Computed values

| Formula | Symmetry | System | Theory | Calculated band gap [eV] |
|---|---|---|---|---|
| MgAs2O6 | P-421m, no. 113 | - | r²SCAN | 0.80 |
| Al4CoSc2Ge2 | I4/mmm, no. 139 | -3.6% biaxial strain in the (100) plane | PBEsol | 0.00 |
| IrCa2O4 | I4/mmm, no. 139 | - | OFR2 | 0.00 |
| ordered PtS1.25Te0.75 | Pm, no. 6 | +3% shear strain between [100] and [010] | HSE06+D3(BJ) | 0.00 |
| MgMo3 | Pm-3n, no. 223 | - | HISS | 0.00 |
| GaCoY3S7 | P63, no. 173 | spins alternating (0001) planes | r²SCAN | 0.43 |
| Sn6SSe3Te2 | P3m1, no. 156 | - | r²SCAN | 0.26 |
| Ni3Ti5 | Im-3m, no. 229 | - | mBEEF | 0.00 |
| ordered Sr0.75Ca0.25Se | Pm-3m, no. 221 | +1.12% shear strain between [110] and [001] | r²SCAN | 2.63 |
| Ni2CoHf3Si3 | P3m1, no. 156 | +4.5% uniaxial strain along [0001] | TPSS | 0.00 |
| In4P2BiSb | Pmm2, no. 25 | -0.5% uniaxial strain along [100] | r²SCAN | 0.00 |
| HfCaN2 | I41/amd, no. 141 | - | HSE12s | 1.20 |
| NiCuPt | P3m1, no. 156 | - | PBEsol+DMFT | 0.00 |
| Zn2NiIr2OsTa2 | P-4m2, no. 115 | - | LDA | 0.00 |
| Al4Ga2InP7 | Imm2, no. 44 | - | HSE06 | 2.15 |
| spinel nickel germanate | - | +1.5% uniaxial strain along [110] | HSE06 | 3.84 |